Computed values

Q: What does B3LYP-D4/C-PCM give for the intermediate in the aqueous cleavage of the Si-N bond of Si(NH2)3-N(SiH3)2 (a cluster model of silicon nitride) by HO2⁻ (keeping its O-O bond) (3 further explicit waters, etchant at 1 mol/L, associative path; at this point: adduct)?
A: The Si-N distance (bond to the leaving group) is 1.797 Å, the Si-O distance (new bond) is 1.910 Å and the angle between the new bond and the bond to the leaving group is 89 degrees.

Q: What does r2SCAN ΔSCF give for a Ga atom (neighbours O at 1.77, 1.86, 1.87 and 1.88 Å; nearest metal In at 2.76 Å; 2.41 Å from the defect) at an O vacancy (charge +2; the missing O was bonded to 2 In and 1 Ga; nearest metals In at 2.3 Å, Ga at 2.4 Å, In at 2.4 Å, In at 2.7 Å and Ga at 3.5 Å) in amorphous 2:1:1 indium-gallium-zinc oxide (remark: not checked against measurements; a learned potential made the glass; includes a lasting rearrangement of the glass; without the cell's charged background, about 0.2 eV higher per unit of positive charge)?
A: The core-level Ga 2p binding-energy shift (relative to its element's mean in the defect-free film) is -0.14 eV.

Q: What does r2SCAN+rVV10 give for the polar Pca2₁ phase of Hf0.5Zr0.5O2 with 3.12 cat.% Ca and compensating vacancies on 1.56% of O sites (lattice-matched to the polar phase's (001) plane under +3% biaxial strain, own minimum-energy orientation, cation disorder from a single Zr16Hf15CaO63 SQS) (remark: not checked against measurements)?
A: The energy relative to the polar Pca21 film is -26.0 meV per formula unit.

Task: estimate the ωB97M-V//r2SCAN+rVV10 result for the etch step *HfCl + HCl(g) → *HfCl-Cl + H (on 1 O) (HCl splitting its H-Cl bond; once the site has reacted with 1 HCl) on unmodified (001) face of monoclinic-phase HfO2 (1.06 nm^2 surface supercell) (remark: not checked against measurements; the surface is metastable, as it has a lower form).
Answer: adsorption energy before reaction (negative if bound) -0.30 eV and reaction energy (from the separated reactants to the product) -1.16 eV